Simulation summary

Formula & Symmetry & Case & Functional & Remark & Result \\
\hline
amorphous InGaZnO4 of low density (5.53 g/cm³) & - & O atom (bonded to 1 In and 3 Zn at 1.93 to 2.10 Å), defect-free, quenched sample 3 & LAK on r2SCAN geometries & such values missed their lab check; a learned potential made the glass & C_Q(¹⁷O) 1.80 MHz \\
a vacancy of N at the 180° domain wall on (21-30) in wurtzite GaN & - & an IDB* with a kink every 2½ cells, whose step moves those kinks, charge +3, one defect per 87 Å² of wall & PBEsol on r2SCAN+rVV10 geometries & not checked against measurements; one structure has almost no gap; uncorrected for its images' field, which can attract the wall & defect–domain-wall binding energy (positive = attractive) 0.431 eV; magnitude of ΔE between the domains on either side of the wall 0.000 eV \\
the reaction Ru(C2H4)* → Ru* + C2H4* on Ru(10-11) & - & - & RPBE//rev-vdW-DF2 & DFT didn't follow the whole path & energy barrier for the surface reaction from the adsorbed initial state 0.70 eV \\
clean tungsten (110) surface & - & bis(diethylamino)silane adsorbed on a full inhibitor layer of (dimethylamino)trimethylsilane (bound by SiMe3(NMe2) → SiC5H14N* + ½ H2; 2.0 per nm²), less one molecule per cell,, lateral cell area: 1.48 nm² & optB88-vdW//r2SCAN+rVV10 & not checked against measurements & non-dissociative adsorption energy (negative if bound) -3.23 eV \\
alpha-quartz silicon(IV) oxide & #154 & fluorine substituting for oxygen neighboring an oxygen vacancy, charge 0, spin 1/2, about C1 symmetry, nucleus: O with 2 Si at 1.61 to 1.62 Å, 3.41 Å from the atom with the most spin & r2SCAN on HSE06 geometries & - & nuclear quadrupole coupling constant of ¹⁷O -5.14 MHz; ∫(ρ↑ − ρ↓) dV over the atom's Voronoi cell 0.019 electrons \\
a free-standing (100) film of 4 cation layers cut from cubic (Fm-3m) HfO2 & - & bare & HSE06 on r2SCAN+rVV10 geometries & not checked against measurements; the film left that phase as it relaxed, and what it became depends on the search & surface excess energy per unit area relative to the parent crystal, averaged over both sides 0.992 J m-2; relative energy ΔE referenced to monoclinic P21/c bulk 630.3 meV per cation; abs. face-to-face vacuum-level offset 0.00 eV \\
hexagonal tantalum(III) nitride & #187 & diffusion of interstitial silver & PBEsol on r2SCAN geometries & not checked against measurements; a lower, disordered structure isn't counted & E$_m$ in the (001) plane 1.79 eV; upper bound on the barrier to 3D long-range migration, E$_m$ 4.05 eV; highest saddle-point energy along the Ag diffusion path relative to bulk Ag 15.93 eV; ΔE (true interstitial − most stable form, on a host atom's site) 0.32 eV; interstitial migration energy E$_m$ along a path that never takes a substitutional site 2.68 eV \\
tetragonal tungsten silicide & #139 & vacancy-mediated indium diffusion, substitutional on the Si site, paired with a Si vacancy, chemical potentials limited by the elemental phases or spontaneous vacancy formation, competing compounds neglected & optB86b-vdW on r2SCAN geometries & the same calculation in r2SCAN missed its lab check; may not be converged with the cell's size; diffusion in real samples may be far faster & diffusion activation energy at the equilibrium vacancy concentration under W-rich conditions 2.09 eV; diffusion activation energy at the equilibrium vacancy concentration under Si-rich conditions 2.55 eV \\
cubic AlOs & #221 & atomic site-swapping disorder, long-range atomic order 0.75, ordered limit 1, random limit 0 & r2SCAN on PBEsol geometries & run without spin, though such a defect may be magnetic & estimated relative weight of Al states in the Fermi-level PDOS 1 %; estimated relative weight of Os states in the Fermi-level PDOS 99 % \\
aqueous Si-O scission with HF$_2$⁻ as the etching species (Si(OH)$_3$-OSiH$_3$ cluster for SiO$_2$) & - & 1 further explicit water, etchant at 1 mol/L, associative path & ωB97M-V/C-PCM//B3LYP-D4 & this method missed its lab check; the change with temperature is unreliable; with so few waters the separated reactants lie too high, so the etchant seems too reactive & log10 of the per-bond transition state theory rate in s⁻¹ at 80 °C in 1 M etchant 5.3 \\
H$_2$O_ads + O_ads → 2 OH_ads on the (110) surface of molybdenum & - & - & harmonic transition-state theory on RPBE//rev-vdW-DF2 & a lower minimum lies just before the saddle & 200 °C forward rate constant per site at unit coverages, log10(k/s⁻¹) 7.9; 300 °C forward rate constant per site at unit coverages, log10(k/s⁻¹) 8.5; 400 °C forward rate constant per site at unit coverages, log10(k/s⁻¹) 9.0 \\
aluminium nitride & - & zirconium substituting for aluminum & r2SCAN & - & QTAIM charge of the Zr atom with the defect in the +1 charge state 2.31 e; QTAIM charge of the Zr atom with the defect in the 0 charge state 1.93 e; QTAIM charge of the Zr atom with the defect in the -1 charge state 1.55 e \\
niobium cluster (n = 6) on a monolayer MoS$_2$ support & - & most stable configuration found, no reaction with the surface & PBEsol & the same calculation in r2SCAN+rVV10 missed its lab check; the program warned about an electronic state & average energy per atom needed to remove all atoms of the cluster from the surface to vacuum as free atoms 5.63 eV \\
diamond cubic Si & Fd-3m & interstitial C next to interstitial O, net spin 1 μB at charge +1 and 0 μB at charge 0 & DD-r2SCAN + one-dimensional multiphonon theory with HSE06 coupling & other routes probably dominate; such values missed their lab check badly, and real capture can be far faster & direct MPE electron capture cross section at room temperature (initial charge +1) 1.5e-22 cm²; direct multiphonon hole capture cross-section at room temperature, charge state 0 7.2e-17 cm² \\
gaseous Mo(PhMe)2 & - & at 10 Pa with 100 Pa N$_2$ as the bath gas & unimolecular rate theory on CCSD(T)//PBE0-D3(BJ) & the same calculation in ωB97M-V missed its lab check on main-group rates & common logarithm of the upper bound to the total one-step unimolecular thermal decomposition rate in s⁻¹ at 100 °C -32.1; common logarithm of the upper bound to the total one-step unimolecular thermal decomposition rate in s⁻¹ at 200 °C -21.0; common logarithm of the upper bound to the total one-step unimolecular thermal decomposition rate in s⁻¹ at 300 °C -13.7; common logarithm of the upper bound to the total one-step unimolecular thermal decomposition rate in s⁻¹ at 400 °C -8.7; T at which k$_{uni}$,max = 0.01 s⁻¹ (upper bound, all one-step unimolecular decomposition channels) 605 °C \\
pristine Cu(111) compared to a-SiO$_2$ with a surface OH density of 4.1 per nm² & - & initial uptake of Hf(NO3)4 after the inhibitor aniline (100 Pa; a layer with a one-molecule gap in each cell wherever it stays), P$_{prec}$ = 10 Pa & transition-state theory on optB88-vdW//r2SCAN+rVV10 (no better than guessing on published processes) & r2SCAN+rVV10 missed its lab check on sticking probabilities; first steps on ideal surfaces, not a film's selectivity; one patch of a glass that a learned potential made; the limits are for a further step that takes 1 s or no time; the slab has a lower form; this approach missed its lab check on selectivity; uptake on Cu(111) is rough & lower limit of log10 of the uptake-rate ratio Cu(111)/SiO$_2$ at 150 °C 0.0; upper limit of log10 of the uptake rate on Cu(111) over that on SiO$_2$ at 150 °C 1.5 \\
cubic hafnium dodecaboride & #225 & - & r2SCAN+rVV10//rev-vdW-DF2 & not checked against measurements & enthalpy of formation -0.20 eV atom⁻¹ \\
diamond-cubic Ge & Fd-3m & Li on Ge's site, charge -1, 2 unpaired electrons, no free-carrier scattering & HSE06 (partly with r2SCAN force constants) + T-matrix and Boltzmann transport & the same calculation in r2SCAN missed its lab check on dopants that give free carriers; leaves out scattering by the defect's spin or reorientation; rough, as its electronic state depends on the k-points; rough, as an atom is too loosely held to be harmonic & lattice thermal conductivity at room temperature for a defect concentration of 1 × 10¹⁷ cm⁻³ 66.1 W/m·K; phononic thermal conductivity at room temperature with 1 × 10¹⁸ defects per cubic centimeter 63.2 W/m·K; κ$_{ph}$ (T = 300 K, n$_{def}$ = 1 × 10¹⁹ cm⁻³) 49.9 W/m·K; phononic thermal conductivity at room temperature with 1 × 10²⁰ defects per cubic centimeter 24.4 W/m·K \\
amorphous phase of Si$_4$O$_5$N$_2$ & - & - & r2SCAN on r2SCAN+rVV10 cells & a learned potential made the glass & computed E$_g$ (tail states included) 4.70 eV \\
gaseous AlCl2(NH3) & - & name: amminedichloroaluminium & PBE0-D3(BJ)//ωB97X-D3(BJ) & not checked against measurements & vertical ionisation energy (VIE) 7.43 eV; adiabatic IP 6.21 eV; electron affinity (vertical) 0.75 eV; adiabatic electron affinity for forming the anion as weakly bound fragments 1.28 eV; anion VDE (anion is a weakly bound complex of fragments) 2.99 eV \\
reaction H2* → 2 H* on Si-terminated tetragonal MoSi2(112) precovered with 16.9 Si per nm² & - & simulation cell of 1.24 nm² in the surface plane & rev-vdW-DF2 & this method missed its lab check on clean surfaces' barriers; the layer has a lower arrangement that the search missed; the surface itself rearranges; counts from the reactant's rearranged layer & transition-state energy relative to the gas-phase reactant 0.67 eV; ΔΔE_TS (covered − clean, each vs. gas phase) 0.04 eV \\
Si monovacancy in the vicinity of the Si$_{0.75}$Ge$_{0.25}$(001)/SiO$_2$ interface with Si$_{0.75}$Ge$_{0.25}$ biaxially strained to the Si lattice parameter & - & 3.3 Å from interface 2 on the Si$_{0.75}$Ge$_{0.25}$ side, at a site with 1 Ge and 3 Si nearest neighbours & r2SCAN & one site in one model; one charge is only metastable; the defect moves or rebonds away from this site; a nearby site is lower; a lower state of another sort isn't counted; not converged with the cell's size; the same calculation in HSE06 missed its lab check & E(+2/0) − E$_V$, with E$_V$ of Si$_{0.75}$Ge$_{0.25}$ -0.16 eV \\
gaseous AlF3(PMe3) & - & name: trifluoro(trimethylphosphine)aluminium & ωB97M-V//ωB97X-D3(BJ) & - & adiabatic minus vertical energy of the cation (relaxed cation is a loose complex of fragments) -1.57 eV \\
bare MgO(100) & - & etch step *OH + *OH → *O + H2O(g) (H2O forming from OH and a neighbouring OH; once the site has reacted with 2 HF), 1.41 nm² cell & r2SCAN+rVV10 & not checked against measurements; a higher saddle may lie on the way; the initial surface may have a lower form; the saddle covers only a later part of the step; the saddle covers only part of the step & reverse barrier from the adsorbed products 0.61 eV \\
Ir(111) + 1.0 F nm⁻² (terrace) & - & etch step *IrF4 + *F → IrF5(g) (the Ir is an adatom, and takes F from the terrace), lateral cell area of 1.02 nm² & r2SCAN+rVV10 & other bonds change too & r(Ir-F) at the TS, bond formed 2.53 angstrom; Ir-F separation at the saddle point (bond broken in the reaction) 1.98 angstrom; lower bound on the imaginary frequency of the first-order saddle point 179 cm-1 \\
amorphous 1:3:2 indium-gallium-zinc oxide & - & O atom (neighbours Ga at 1.84 Å (which has 4 O), In at 2.03 Å (5 O), Zn at 2.13 Å (5 O); 2.58 Å from the defect) at interstitial H (charge -1; as H on metal; nearest metals Zn at 1.7 Å, In at 1.8 Å, Ga at 2.8 Å, In at 3.2 Å and Zn at 3.2 Å) & r2SCAN ΔSCF & not checked against measurements; a learned potential made the glass; the structure isn't a minimum in HSE06; usually not the lowest form at this charge; without the cell's charged background, about 0.2 eV higher per unit of positive charge & oxygen 1s core-level binding energy minus its mean value in the film without defects -0.31 eV \\
magnesium–phosphorus neutral-atom pair in isolation & - & lowest state found, E(AB) − E(A) − E(B) & scalar-relativistic ωB97M-V & not checked against measurements & V(r = 0.125 Å) 9281.0 eV; V(r = 0.15 Å) 6841.7 eV; V(r = 0.2 Å) 4028.1 eV; V(r = 0.25 Å) 2534.5 eV; V(r = 0.3 Å) 1687.7 eV; V(r = 0.35 Å) 1185.2 eV \\
a free-standing (011) film of 6 cation layers cut from polar orthorhombic (Pca21) ZrO2 & - & polar axis c, 1×2 cell, with 1 × (O²⁻ added on the positive face and O²⁻ taken off on the negative face) per 76 Å² cell & r2SCAN+rVV10 & not checked against measurements & ratio of mid-film to bulk polar displacement along the bulk polar direction 104 %; magnitude of the in-plane relative cation–anion displacement in the middle of the slab 0.208 angstrom; cation off-centring towards the positive face, measured relative to the anions at the film centre 0.217 angstrom \\
nitrogen–barium neutral-atom pair in isolation & - & lowest state found, E(AB) − E(A) − E(B) & scalar-relativistic MP2 & not checked against measurements & V(r = 0.2 Å) 7174.1 eV; V(r = 0.25 Å) 4421.0 eV; V(r = 0.35 Å) 2034.4 eV; V(r = 0.4 Å) 1462.9 eV; V(r = 0.45 Å) 1066.2 eV; V(r = 0.5 Å) 786.6 eV \\
CH$_3$O/NiSi$_2$(111) adlayer system with Si termination & - & simulation cell of 1.15 nm² in the surface plane & rev-vdW-DF2 & - & surface work function at 6.1 adsorbates/nm² 4.00 eV; mean net charge per adsorbate from Bader analysis, coverage 6.1 per nm² -0.80 e; surface work function at 6.9 adsorbates/nm² 3.92 eV; mean net charge per adsorbate from Bader analysis, coverage 6.9 per nm² -0.80 e; surface work function at 7.8 adsorbates/nm² 3.83 eV; mean net charge per adsorbate from Bader analysis, coverage 7.8 per nm² -0.80 e \\
krypton–ruthenium neutral-atom pair in isolation & - & minimum-energy electronic state among those found & scalar-relativistic r2SCAN & - & energy of the next electron configuration found above the lowest at 1.5 Å separation 0.31 eV; energy of the next electron configuration found above the lowest at 1.6 Å separation 0.04 eV; energy of the next electron configuration found above the lowest at 1.8 Å separation 0.08 eV; energy of the next electron configuration found above the lowest at 2 Å separation 0.09 eV; energy of the next electron configuration found above the lowest at 2.2 Å separation 0.06 eV; energy of the next electron configuration found above the lowest at 2.4 Å separation 0.12 eV \\
beta-carborundum & - & nitrogen substituting for carbon neighboring a carbon vacancy, 3C polytype, charge 0, spin 1/2, about Cs symmetry, nucleus: Si with 4 C at 1.88 to 1.89 Å, 3.05 Å from the atom with the most spin, mean of 2 alike & HSE06 & - & ∫(ρ↑ − ρ↓) dV over the atom's Voronoi cell 0.008 electrons; integrated s spin density inside the atomic PAW sphere 0.001 electrons; p-orbital spin population in the atom's PAW sphere 0.003 electrons; N$_d$↑ − N$_d$↓ in the atom's PAW sphere 0.001 electrons \\